{"formula": "amorphous Si28B24N54C8H10 cell representing SiBCN with 8 at.% H", "case": "reaction B-N + H2 → B-H + H-N of one molecule with one B-N bond, at one 1.55 Å bond picked for a low transition state, with the attacked B bonded to 3 N, and the leaving N to 2 B and 1 Si at angles of 105° and 118° to the bond, before the molecule comes", "xc": "r²SCAN+rVV10", "remark": "the glass is a bond-switching model", "QTAIM charge of the attacked B center [e]": 2.26, "Bader charge of the leaving nitrogen [e]": -2.28}